Simulation summary

According to DFT-HSE06, a neutral O vacancy (VO) (site 1 of 3) in monoclinic Ca₂CoTeO₆ in P2₁/c, monoclinic (40-atom cell) has a theoretical largest energy gap near the Fermi level of 3.159 eV, a theoretical E_gap (HOMO-LUMO) of 3.159 eV, a total spin moment m_s of the cell of 12 Bohr magnetons and a largest local magnetic moment (spin contribution) of 2.681 Bohr magnetons.
According to DFT-HSE06, the (112̄0) surface plane of trigonal Hf₃ZrBi₂P₂ in P3m1, trigonal (3.8 Å film) (remark: doubtful: it includes the strain energy of another functional's geometry) has a γ_surf of 1.07 J/m^2.
According to r2SCAN+D3(BJ), a nanosheet of trigonal ScSiTe₃ in P3̄1m, trigonal (1 layer) has a ΔH_f of -0.73 eV per atom.
At the DFT-r2SCAN level, the (1 0 0) surface plane of orthorhombic Au₄Si in C222₁, orthorhombic (11.7 Å film) shows an average nearest-neighbor distance of 2.424 Å, a distance between the top and bottom atomic planes of the slab of 11.24 Å and a minimum distance between any two atoms of 2.365 Å.